[DFT (PBEsol)] B3Ru2 (P6_3/mmc, no. 194): N(E) within ~0.2 eV of E_F = 0.187 states/eV per atom
[DFT (r2SCAN)] AlGaPSb (Pmc2_1, no. 26): electron band mass = 0.18 mₑ
[PET-MAD-S 1.6+D3(BJ) (machine-learned potential)] BaYSe2F (P4/mmm): ΔH_f = -2.92 eV/atom
[PET-OMat-S (machine-learned potential)] HScTe (P-6m2, no. 187): isotropic shear modulus μ (Hill approximation) = 56.29 GPa, Hill Young's modulus E_H = 134.5 GPa, elastic tensor component C11 = 133.2 GPa, elastic tensor component C12 = 34.09 GPa, elastic tensor component C13 = 41.72 GPa, elastic tensor component C33 = 163.4 GPa
[MS0] P2Se5 (Fdd2, no. 43) (remark: doubtful): orientationally averaged effective hole mass (harmonic average) = 1.699 mₑ
[DFT (PBEsol)] Cd4Te3Se (P-43m): speed of sound (longitudinal, polycrystalline) = 3.300 km/s, speed of sound (shear waves, polycrystal) = 1.567 km/s, Θ_D (elastic) = 164.1 K
[hybrid DFT (HSE06)] MoNi (Pmma, no. 51), on the lattice of MoIr: theoretical E_gap = 0.00 eV
[r2SCAN+SOC] Al3GaGe4Pt4 (P-43m, no. 215): ΔH_f = -0.63 eV/atom
[rev-vdW-DF2] AlNSc3 (P6_3/mmc, no. 194): theoretical E_gap = 0.00 eV
[hybrid DFT (HSE06)] CHfN2Zr2 (I4mm, no. 107): N(E) within ~0.2 eV of E_F = 0.202 states/eV per atom
[DFT (LDA)] SbSiTe3 (R-3, no. 148): orientationally averaged effective hole mass (harmonic average) = 0.264 mₑ
[Stillinger-Weber (force field)] Zn2SeTe (P3m1), at 1 GPa: cell volume per atom = 25.2 A^3/atom